DFT results

1. BaSn4 in I4/mmm: r2SCAN formation energy per atom -0.33 eV per atom
2. La4CBi2 in P21/m: r2SCAN+rVV10 formation energy per atom -0.80 eV per atom
3. francium lutetium fluoride FrLuF4 in C2/c, no. 15: r2SCAN formation energy per atom -3.83 eV per atom
4. Y3Fe2 intermetallic in P4/mbm, no. 127: r2SCAN formation energy per atom 0.15 eV per atom